First-principles data

[LAK with a full core hole on r2SCAN geometries] InGaZnO₄ in the amorphous state, hydroxyl's O at interstitial H (charge +1) (remark: such values missed their lab check; a learned potential made the glass; some sites aren't minima in HSE06; some sites include a lasting rearrangement of the glass): onset of the O K-edge absorption (where the cross-section reaches 0.25 Mb, with 1 eV broadening, calibrated to ZnO's measured peak, mean over the 4 sites where it's bonded to 2 In) = 533.10 eV, onset of the O K-edge absorption (where the cross-section reaches 0.25 Mb, with 1 eV broadening, calibrated to ZnO's measured peak, mean over the 7 sites where it's bonded to 2 In and 1 Ga) = 533.57 eV, onset of the O K-edge absorption (where the cross-section reaches 0.25 Mb, with 1 eV broadening, calibrated to ZnO's measured peak, mean over the 9 sites where it's bonded to 1 In and 1 Ga) = 533.42 eV
[r2SCAN with half a core hole] amorphous In-Ga-Zn oxide (In:Ga:Zn = 2:3:1), O atom (neighbours Ga at 1.88 Å (which has 5 O), Ga at 1.89 Å (4 O), In at 2.09 Å (6 O), Zn at 2.27 Å (5 O)), defect-free, quenched sample 8, 1 eV broadening, energy scale calibrated to ZnO's measured peak (remark: such values missed their lab check; a learned potential made the glass): onset of the O K-edge absorption (where the cross-section reaches 0.25 Mb) = 532.39 eV, centroid of the O K-edge absorption (over 528 to 548 eV) = 539.38 eV, peak energy of the O K-edge absorption (1st of 2 peaks) = 534.9 eV, peak energy of the O K-edge absorption (2nd of 2 peaks) = 539.1 eV
[r2SCAN with a full core hole] amorphous Ga-Zn oxide (Ga:Zn = 5:1), O atom (of a hydroxyl; neighbours Ga at 1.88 Å (which has 4 O), Ga at 1.91 Å (5 O); H at 0.997 Å; 1.0 Å from the defect) at interstitial H (charge +1; as a hydroxyl; nearest metals Ga at 2.5 Å, Ga at 2.6 Å, Ga at 2.6 Å, Ga at 2.7 Å and Ga at 3.3 Å), 1 eV broadening, energy scale calibrated to ZnO's measured peak (remark: such values missed their lab check; a learned potential made the glass; includes a lasting rearrangement of the glass): onset of the O K-edge absorption (where the cross-section reaches 0.25 Mb) = 533.61 eV, centroid of the O K-edge absorption (over 528 to 548 eV) = 540.01 eV, peak energy of the O K-edge absorption (1st of 2 peaks) = 535.1 eV, peak energy of the O K-edge absorption (2nd of 2 peaks) = 540.2 eV
[r2SCAN with half a core hole] amorphous InGaO_x (In/Ga = 3/1), O atom (neighbours Ga at 1.84 Å (which has 4 O), In at 2.16 Å (6 O), In at 2.18 Å (6 O), In at 2.52 Å (6 O)), melt-quench model no. 5, without defects, 1 eV smearing, energy calibration from the experimental ZnO peak position (remark: such values missed their lab check; a learned potential made the glass): onset of the O K-edge absorption (where the cross-section reaches 0.25 Mb) = 532.13 eV, centroid of the O K-edge absorption (over 528 to 548 eV) = 538.57 eV, peak energy of the O K-edge absorption (1st of 3 peaks) = 534.3 eV, peak energy of the O K-edge absorption (2nd of 3 peaks) = 539.1 eV, peak energy of the O K-edge absorption (3rd of 3 peaks) = 541.4 eV
[r2SCAN with half a core hole] amorphous In-Ga-Zn oxide (In:Ga:Zn = 1:4:1), mean spectrum of 8 random O atoms, defect-free, quenched sample 3, 1 eV broadening, energy scale calibrated to ZnO's measured peak (remark: such values missed their lab check; a learned potential made the glass): onset of the O K-edge absorption (where the cross-section reaches 0.25 Mb) = 532.31 eV, centroid of the O K-edge absorption (over 528 to 548 eV) = 539.19 eV, peak energy of the O K-edge absorption (1st of 2 peaks) = 535.9 eV, peak energy of the O K-edge absorption (2nd of 2 peaks) = 538.8 eV